Simulation summary

Q: What does r2SCAN give for Zn₂ZrGeN₄ (Pc, #7)?
A: The formation energy is -0.71 eV/atom.

Task: estimate the r2SCAN result for ordered SrFeAs₁.₅P₀.₅ (Pm, #6).
Answer: volume 21.6 Å³/atom

Q: What does r²SCAN+U give for MnV₂F₆ (P4₂/mnm, #136)?
A: The largest atomic moment is 4.26 μB, the magnetisation is 0.10 T and the lead of parallel spins over the best other order is -7 meV per magnetic atom.

Task: estimate the r²SCAN+U+rVV10 result for MnSnVO₆ (Pbcn, #60).
Answer: volume 10.6 Å³/atom